formula  system  method  remark  result
TiN (100), bare  reaction [C4H12NSi]* + Hf(NMe2)4 → NMe2* + [C4H12NSi]Hf(NMe2)3* (Hf(NMe2)4 = tetrakis(dimethylamido)hafnium) at a full inhibitor layer of bis(dimethylamino)dimethylsilane (bound by SiMe2(NMe2)2 → SiC4H12N* + C2H6N*; 1.1 per nm²), 1.78 nm² supercell  r2SCAN+rVV10  an unconfirmed saddle; other bonds change too  transition-state Bader charge of the reacting Ti atom 1.90 e; transition-state Bader charge of the reacting Hf atom 2.40 e
fluorinated anatase TiO2(001), with 4.7 terminal F per nm²  etch step HBr(g) → Br (on 1 Ti) + H (on 1 O) (HBr splitting its H-Br bond, starting over Ti and O), 1.28 nm² surface cell  r2SCAN+rVV10  the saddle covers only a later part of the step  transition-state Bader charge of the reacting Ti atom 2.36 e; transition-state Bader charge of the reacting O atom -1.16 e; transition-state Bader charge of the reacting Br atom -0.28 e; transition-state Bader charge of the reacting H atom 0.31 e
clean TiSi<sub>2</sub>(001) with the C54 structure  reaction Ru(cymene)(chd) → Ru(chd)* + cymene* (Ru(cymene)(chd) = (1,3-cyclohexadiene)(p-cymene)ruthenium), 1.57 nm² supercell  r2SCAN+rVV10  other bonds change too; the saddle covers only part of the step; the saddle may be that of another motion; the slab has a lower form  transition-state Bader charge of the reacting Ti atom 1.33 e; transition-state Bader charge of the reacting Si atom -0.11 e; transition-state Bader charge of the reacting Ru atom -0.23 e